DFT results

crystal; space group; case; functional; remark; result
SnGe3Te4; Amm2; -; vdW-DF; -; calculated band gap 0.4 eV
AgNCO; P2_1/m; neutral vacant C site (Va_{C}), 32-site supercell; r²SCAN+D3(BJ); -; "mean outward shift of the defect site's first shell of neighbours -1.390 Å; largest shift of a host atom 1.468 Å"
GeSi13; R3; Sn replacing Si (Sn_{Si}) (site 2 of 5), site fraction 1/39; GFN1-xTB (tight binding); -; "calculated widest gap near the Fermi level 0.432 eV; calculated gap between filled and empty levels 0.432 eV"
YRhAu2; I4/mmm; -; r2SCAN; -; "density of states within about 0.2 eV of the Fermi level 0.294 states/eV per atom; mean Fermi velocity 5.111 10⁵ m/s"
La6ZnBi2; P-62m; (10-10) surface, 22.4 Å film; HISS; -; density of states within about 0.2 eV of the Fermi level 1.150 states/eV per atom
Ga4AlPSb4; R3m; Cd replacing Ga (Cd_{Ga}) (site 3 of 4), site fraction 1/12; HSE06; -; substitution energy 1.0 eV
CoPt3Se8; R-3m; nanosheet, 2 ML; r²SCAN+rVV10; -; cleavage energy 0.4 J/m2
Co4AsSb3; Pmm2; Bi substituting for As, 1 in 4; PET-OMAD-S (machine-learned potential); -; substitution energy 0.8 eV
rocksalt scandium monoselenide; -; Rh replacing Sc (Rh_{Sc}), site fraction 1/16; r2SCAN; doubtful; substitution energy 1.3 eV
CoCu7; P4/mmm; -; PBEsol; -; "lattice constant a 3.562 Å; lattice constant c 7.071 Å"
KCuF3; Pm-3m; Cl substituting for F, 8.33% Cl; PBEsol; -; density of states within about 0.4 eV of the Fermi level 0.322 states/eV per atom
lithium azide; R-3m; -; HSE06; -; calculated band gap 5.1 eV
(100) Cs2AuMnBr6 surface; I4/mmm; film thickness 3.9 Å; HSE06; -; largest spin moment on one atom 4.052 μB
SrPbCu4O6; C2/m; -; MACE-MPA-0 (machine-learned potential); -; volume 14 Å³/atom
Ta3WCo8; P3m1; Nb substituting for Ta (next to 12 Co, 1 Ta and 3 W), 1 in 9; r²SCAN+SOC; -; density of states within about 0.4 eV of the Fermi level 1.370 states/eV per atom
ZrAuGa; -; (11-20)-oriented film, around 9 angstroms thick, outermost gold swapped out for silver; LDA; -; calculated band gap 0.0 eV